Calculated properties

gas-phase reaction [Cd(OEt)2]2 → 2 Cd(OEt)2 | a collision-limit estimate on ωB97M-V//PBE0-D3(BJ) (remark: not checked against measurements) | log10(k∞,max/s⁻¹) at 200 °C: 0.9
gas-phase reaction TiF(OMe)3 → Ti(OMe)3 + F | a collision-limit estimate on ωB97M-V//PBE0-D3(BJ) (remark: not checked against measurements) | log10(k∞,max/s⁻¹) at 200 °C: -42.9 | log10(k∞,max/s⁻¹) at 300 °C: -32.3 | log10(k∞,max/s⁻¹) at 400 °C: -24.8
gas-phase reaction ScCl2(OMe) → ScCl2 + OMe | a collision-limit estimate on ωB97M(2)//PBE0-D3(BJ) (remark: not checked against measurements) | log10(k∞,max/s⁻¹) at 200 °C: -36.1 | log10(k∞,max/s⁻¹) at 300 °C: -26.6 | log10(k∞,max/s⁻¹) at 400 °C: -19.9
gas-phase reaction Ta(SiH3)F4 → Ta(SiH3)F3 + F | a collision-limit estimate on CCSD(T)//PBE0-D3(BJ) (remark: not checked against measurements) | log10(k∞,max/s⁻¹) at 200 °C: -46.9 | log10(k∞,max/s⁻¹) at 300 °C: -35.6 | log10(k∞,max/s⁻¹) at 400 °C: -27.7
gas-phase reaction Ir(C5Me5)(C2H4)2 → Ir(C2H4)2 + C5Me5 | a collision-limit estimate on r²SCAN-D4//PBE0-D3(BJ) (remark: not checked against measurements) | log10(k∞,max/s⁻¹) at 200 °C: -16.1 | log10(k∞,max/s⁻¹) at 300 °C: -9.8 | log10(k∞,max/s⁻¹) at 400 °C: -5.3
gas-phase reaction [AlMe2(OAc)]2 → 2 AlMe2(OAc) | a collision-limit estimate on CCSD(T)//PBE0-D3(BJ) (remark: not checked against measurements) | log10(k∞,max/s⁻¹) at 200 °C: 5.4 | log10(k∞,max/s⁻¹) at 300 °C: 7.7 | log10(k∞,max/s⁻¹) at 400 °C: 9.3
gas-phase reaction RhCp(CO)(NCMe) → RhCp(NCMe) + CO, NCMe: acetonitrile | a collision-limit estimate on r²SCAN-D4//PBE0-D3(BJ) (remark: not checked against measurements) | log10(k∞,max/s⁻¹) at 300 °C: -2.8 | log10(k∞,max/s⁻¹) at 400 °C: 0.4
gas-phase reaction Fe(CO)4(CNMe) → Fe(CO)3(CNMe) + CO, CNMe: methyl isocyanide | a collision-limit estimate on PBE0-D3(BJ) (remark: not checked against measurements; a ground state's spin is unsure) | log10(k∞,max/s⁻¹) at 200 °C: 2.3 | log10(k∞,max/s⁻¹) at 300 °C: 5.4 | log10(k∞,max/s⁻¹) at 400 °C: 7.5